Computed values

With r2SCAN meta-GGA, we obtain for Se in place of Si at the interface of NiSi2(111) on Si(111), type B (0.49×10¹⁴ per cm²) (remark: an idealized interface; this method failed its lab check) an interfacial segregation energy (Si bulk reference) of -1.13 eV, an energy to transfer the dopant from the NiSi2 interior to the interface of -1.33 eV and a change in n-type Schottky barrier height (doped − undoped) of -0.09 eV. With r2SCAN meta-GGA, we obtain for an interfacial Bi_Ge or Bi_Si defect in the Si0.5Ge0.5/Si(110) heterostructure (0.6×10¹⁴ atoms/cm²) (remark: the alloy is an ordered stand-in) an interfacial segregation energy (Si bulk reference) of -0.02 eV and an energy to transfer the dopant from the Si0.5Ge0.5 interior to the interface of 0.00 eV. With r2SCAN meta-GGA, we obtain for Al(001) contact on Ge(001) with interfacial Ge replaced by B (1.55×10¹⁴ atoms/cm²) (remark: the reference site may not be converged; an idealized interface; this method failed its lab check) an interfacial segregation energy (Ge bulk reference) of -0.35 eV. Calculations on interfacial H interstitial, MoSi2(110) on Si(001) (0.56×10¹⁴ atoms/cm²) with r2SCAN meta-GGA (remark: an idealized interface; this method failed its lab check) yield an interfacial segregation energy (Si bulk reference) of -1.61 eV, an energy to transfer the dopant from the MoSi2 interior to the interface of -1.26 eV and a change in n-type Schottky barrier height (doped − undoped) of -0.02 eV. Calculations on As substituting for Si at the NiSi2(001)/Si(001) interface (1.69×10¹⁴ atoms/cm²) with r2SCAN meta-GGA (remark: an idealized interface; this method failed its lab check) yield an interfacial segregation energy (Si bulk reference) of -0.24 eV, an energy to transfer the dopant from the NiSi2 interior to the interface of -0.77 eV and a partition energy ΔE_part (NiSi2 − Si) of 0.52 eV. Calculations on Al(001)/GaAs(001) interface with As termination and Mg on the Ga site (1.56×10¹⁴ atoms/cm²) with r2SCAN meta-GGA (remark: the reference site may not be converged; an idealized interface; this method failed its lab check on Si and Ge) yield an energy to transfer the dopant from the GaAs interior to the interface of -0.51 eV. Calculations on Ir in place of Ni at the interface of NiSi(010) on Si(001) (1.69×10¹⁴ per cm²) with HSE06 hybrid DFT (remark: an idealized interface; the same calculation in r2SCAN failed its lab check) yield an energy to transfer the dopant from the NiSi interior to the interface of -0.45 eV and a change in n-type Schottky barrier height (doped − undoped) of 0.07 eV. With r2SCAN meta-GGA, we obtain for substitutional In on the Ge site at the NiGe(010)/Ge(001) interface (0.78×10¹⁴ atoms/cm²) (remark: an idealized interface; this method failed its lab check) an interfacial segregation energy (Ge bulk reference) of -0.74 eV and an energy to transfer the dopant from the NiGe interior to the interface of -0.31 eV. Calculations on NiSi(001)/Si(001) interface with Zr substituted for Ni (0.56×10¹⁴ atoms/cm²) with r2SCAN meta-GGA (remark: another sort of site lies lower; the contact is strongly strained; an idealized interface; this method failed its lab check) yield an energy to transfer the dopant from the NiSi interior to the interface of -2.53 eV. With HSE06 hybrid DFT, we obtain for Sb substituting for Si at the NiSi2(001)/Si(001) interface (1.69×10¹⁴ atoms/cm²) (remark: an idealized interface; the same calculation in r2SCAN failed its lab check) an interfacial segregation energy (Si bulk reference) of -0.27 eV, an energy to transfer the dopant from the NiSi2 interior to the interface of -1.15 eV and a partition energy ΔE_part (NiSi2 − Si) of 0.88 eV. Calculations on SiO2/Si(001):As_Si, interface site, rough model (0.84×10¹⁴ atoms/cm²) with r2SCAN meta-GGA (remark: another sort of site lies lower; a nearly equal site gives another shift; an idealized interface; this method failed its lab check) yield an interfacial segregation energy (Si bulk reference) of -0.04 eV. Calculations on substitutional Ga on the Si site at the WSi2(110)/Si(001) interface (0.56×10¹⁴ atoms/cm²) with r2SCAN meta-GGA (remark: an idealized interface; this method failed its lab check) yield an interfacial segregation energy (Si bulk reference) of -1.07 eV, an energy to transfer the dopant from the WSi2 interior to the interface of -0.85 eV and a change in n-type Schottky barrier height (doped − undoped) of -0.02 eV. With r2SCAN meta-GGA, we obtain for As substituting for P at the Au(001)/InP(001) interface (1.43×10¹⁴ atoms/cm²) (remark: an idealized interface; this method failed its lab check on Si and Ge) an energy to transfer the dopant from the InP interior to the interface of -0.05 eV and a change in n-type Schottky barrier height (doped − undoped) of 0.00 eV. With r2SCAN meta-GGA, we obtain for N_Si at the SiO2/Si(001) interface, interface model with a dimer (0.84×10¹⁴ atoms/cm²) (remark: another sort of site lies lower; an idealized interface; this method failed its lab check) an interfacial segregation energy (Si bulk reference) of -1.28 eV and a ΔV_dopant (electron energy, SiO2 − Si) of -0.03 eV. With r2SCAN meta-GGA, we obtain for N in place of Si at the interface of Er3Si5(11-21) on Si(001) (1.69×10¹⁴ per cm²) (remark: another sort of site lies lower; the reference site may not be converged; a lone dopant may differ; an idealized interface; this method failed its lab check) an interfacial segregation energy (Si bulk reference) of -2.48 eV, an energy to transfer the dopant from the Er3Si5 interior to the interface of -0.81 eV and a partition energy ΔE_part (Er3Si5 − Si) of -1.67 eV. Calculations on Si substituting for Ga at the Pd(001)/GaAs(001) interface (0.78×10¹⁴ atoms/cm²) with r2SCAN meta-GGA (remark: the reference site may not be converged; an idealized interface; this method failed its lab check on Si and Ge) yield an energy to transfer the dopant from the GaAs interior to the interface of -1.53 eV. Calculations on interfacial H interstitial, TiSi(001) on Si(111) (1.95×10¹⁴ atoms/cm²) with r2SCAN meta-GGA (remark: the contact is strongly strained; an idealized interface; this method failed its lab check) yield an interfacial segregation energy (Si bulk reference) of -1.36 eV, an energy to transfer the dopant from the TiSi interior to the interface of 0.01 eV and a partition energy ΔE_part (TiSi − Si) of -1.37 eV. With r2SCAN meta-GGA, we obtain for interfacial Se_Si in the abrupt model of SiO2 on Si(001) (0.42×10¹⁴ atoms/cm²) (remark: another sort of site lies lower; an idealized interface; this method failed its lab check) an interfacial segregation energy (Si bulk reference) of 0.12 eV and a ΔV_dopant (electron energy, SiO2 − Si) of -0.44 eV. With HSE06 hybrid DFT, we obtain for the H interstitial at the interface between Ge and the Si(111) substrate (1.95×10¹⁴ atoms/cm²) an interfacial segregation energy (Si bulk reference) of -0.04 eV, an interfacial segregation energy (Ge bulk reference) of -0.04 eV and an impurity energy in bulk germanium relative to bulk silicon of 0.00 eV. With HSE06 hybrid DFT, we obtain for the Cl interstitial at the interface between Si0.75Ge0.25 and the Si(001) substrate (1.69×10¹⁴ atoms/cm²) (remark: the alloy is an ordered stand-in) an interfacial segregation energy (Si bulk reference) of -0.07 eV, an energy to transfer the dopant from the Si0.75Ge0.25 interior to the interface of 0.00 eV and a partition energy ΔE_part (Si0.75Ge0.25 − Si) of -0.07 eV. Calculations on C54-TiSi2(111) on Si(001) with an fluorine interstitial at the interface (1.12×10¹⁴ atoms/cm²) with HSE06 hybrid DFT (remark: another sort of site lies lower; an idealized interface; the same calculation in r2SCAN failed its lab check) yield an interfacial segregation energy (Si bulk reference) of -2.02 eV, an energy change on moving the dopant from bulk C54-phase TiSi2 to the interface of -3.46 eV, a dopant transfer energy from bulk Si to bulk C54-TiSi2 of 1.44 eV and a change in n-type Schottky barrier height (doped − undoped) of 0.03 eV. Calculations on Al- or Ga-site Cd at the AlN-on-GaN(0001) interface (2.85×10¹⁴ atoms/cm²) with r2SCAN meta-GGA yield an energy to transfer the dopant from the GaN interior to the interface of -0.07 eV, an energy to transfer the dopant from the AlN interior to the interface of -0.16 eV and a partition energy E_part (in AlN − in GaN) of 0.09 eV. Calculations on P substituting for Si at the NiSi2(001)/Si(001) interface (1.69×10¹⁴ atoms/cm²) with HSE06 hybrid DFT (remark: an idealized interface; the same calculation in r2SCAN failed its lab check) yield an interfacial segregation energy (Si bulk reference) of -0.37 eV, an energy to transfer the dopant from the NiSi2 interior to the interface of -0.62 eV and a partition energy ΔE_part (NiSi2 − Si) of 0.25 eV. Calculations on B in place of Al or In at the interface of In0.5Al0.5As on InP(001) (0.72×10¹⁴ per cm²) with r2SCAN meta-GGA yield an energy to transfer the dopant from the InP interior to the interface of -0.08 eV, an energy to transfer the dopant from the In0.5Al0.5As interior to the interface of -0.36 eV and a band offset shift (In0.5Al0.5As − InP) of 0.00 eV. With r2SCAN meta-GGA, we obtain for K_i at the SiO2/Si(001) interface (abrupt interface model) (0.42×10¹⁴ atoms/cm²) (remark: an idealized interface; this method failed its lab check) an interfacial segregation energy (Si bulk reference) of -5.57 eV and a ΔV_dopant (electron energy, SiO2 − Si) of -1.52 eV. With HSE06 hybrid DFT, we obtain for Zr substituting for Co at the sevenfold-coordinated CoSi2(001)/Si(001) interface (1.69×10¹⁴ atoms/cm²) (remark: another sort of site lies lower; the contact is strongly strained; a lone dopant may differ; an idealized interface; the same calculation in r2SCAN failed its lab check) an energy to transfer the dopant from the CoSi2 interior to the interface of -3.16 eV. Calculations on substitutional B on the Si site at the WSi2(110)/Si(001) interface (0.56×10¹⁴ atoms/cm²) with r2SCAN meta-GGA (remark: the reference site may not be converged; an idealized interface; this method failed its lab check) yield an interfacial segregation energy (Si bulk reference) of -1.12 eV and an energy to transfer the dopant from the WSi2 interior to the interface of -1.74 eV. With HSE06 hybrid DFT, we obtain for H as an interstitial at the interface of Ti5Si3(10-11) on Si(001) (1.69×10¹⁴ per cm²) (remark: the contact is strongly strained; an idealized interface; the same calculation in r2SCAN failed its lab check) an interfacial segregation energy (Si bulk reference) of -2.51 eV, an energy to transfer the dopant from the Ti5Si3 interior to the interface of -0.05 eV and a partition energy ΔE_part (Ti5Si3 − Si) of -2.46 eV. With r2SCAN meta-GGA, we obtain for As in place of Si at the interface of TiN(111) on Si(111) (0.65×10¹⁴ per cm²) (remark: the reference site may not be converged; an idealized interface; this method failed its lab check) an interfacial segregation energy (Si bulk reference) of -0.53 eV. With r2SCAN meta-GGA, we obtain for NiSi(001)/Si(001) interface with Y substituted for Ni (0.56×10¹⁴ atoms/cm²) (remark: another sort of site lies lower; the contact is strongly strained; an idealized interface; this method failed its lab check) an energy to transfer the dopant from the NiSi interior to the interface of -3.17 eV. Calculations on Te_Si at the C54-TiSi2(111)/Si(001) interface (1.12×10¹⁴ atoms/cm²) with HSE06 hybrid DFT (remark: an idealized interface; the same calculation in r2SCAN failed its lab check) yield an interfacial segregation energy (Si bulk reference) of -2.07 eV, an energy change on moving the dopant from bulk C54-phase TiSi2 to the interface of -1.20 eV, a dopant transfer energy from bulk Si to bulk C54-TiSi2 of -0.88 eV and a change in n-type Schottky barrier height (doped − undoped) of -0.12 eV. With HSE06 hybrid DFT, we obtain for Al- or Ga-site Be at the AlN-on-GaN(0001) interface (2.85×10¹⁴ atoms/cm²) an energy to transfer the dopant from the GaN interior to the interface of -0.04 eV, an energy to transfer the dopant from the AlN interior to the interface of -0.03 eV and a partition energy E_part (in AlN − in GaN) of -0.01 eV.